We ran HSE06 ΔSCF on r2SCAN+rVV10 geometries on a surface Hf atom (bonded to 6 O, and to O of the adsorbate; 1.6 Å below the adsorbate-free surface's top heavy atom) beside the adsorbed product of the step O-Hf(MeCp)2(OMe)* + H2O → O-Hf(MeCp)2(OH)* + MeOH (earlier: Hf(MeCp)2Me(OMe) binds at O-H and loses Me as CH4) on (-111)-oriented monoclinic HfO2 after surface hydroxylation (2.3 × 10¹⁴ terminal and 2.3 × 10¹⁴ bridging OH groups/cm²) (areal coverage of 0.76 per square nanometer) (remark: its lab check passed, but had no case like this; its calibration, in a metal, may not carry over; the product may have lower forms; less sure for a transition metal in a compound) and found that its BE(Hf 4f7/2) relative to E_vac of the surface prior to adsorption (single-line experimental calibration) is 21.47 eV.
When a Hf atom (bonded to 4 Br, and to O of the surface) of intact adsorbed HfBr4 on α-cristobalite SiO2(101) with 2.4 OSiMe3 and 2.4 OH per nm² (coverage 0.61 per nm²) is calculated with r2SCAN ΔSCF on r2SCAN+rVV10 geometries (remark: its lab check passed, but had no case like this; one of several forms of this termination; its calibration, in a metal, may not carry over; less sure for a transition metal in a compound), the BE(Hf 4f7/2) relative to E_vac of the surface prior to adsorption (single-line experimental calibration) is 22.46 eV.